Computed values

Sc4S3 (Cmmm) by BLYP → density of states within about 0.2 eV of the Fermi energy 0.537 states/eV per atom
Mg₃TiRh₄ (#123), +1.2% strain applied along the [001] axis by r2SCAN-L → density of states within about 0.2 eV of the Fermi energy 0.392 states/eV per atom, uniaxial stress (tension positive) 1.401 GPa
Pt₂Ga (#194), fixed Pt₂Al cell by r²SCAN → density of states within about 0.2 eV of the Fermi energy 0.276 states/eV per atom
RhPdNi2Si2 (P4mm) by BEEF-vdW → density of states within about 0.2 eV of the Fermi energy 0.349 states/eV per atom
WCo4Ti5 (P4/mmm) by TPSS (remark: doubtful: the cells may be in different spin or electronic states, so their differences needn't come from the stated change) → density of states within about 0.2 eV of the Fermi energy 1.030 states/eV per atom
Ti₂Ni₆B (#225) by TM → density of states within about 0.2 eV of the Fermi energy 1.374 states/eV per atom
Ce₂AgAuSn₂ (#156), fixed Ce₂AgAuGe₂ cell by GGA-PBEsol → density of states within about 0.2 eV of the Fermi energy 2.621 states/eV per atom, spin polarization ratio near the Fermi energy 82.54 %, highest spin magnetic moment among all atomic sites 0.734 μ_B
Ba₂Pd₃SiZn₄ (#21) by HSE → density of states within about 0.2 eV of the Fermi energy 0.299 states/eV per atom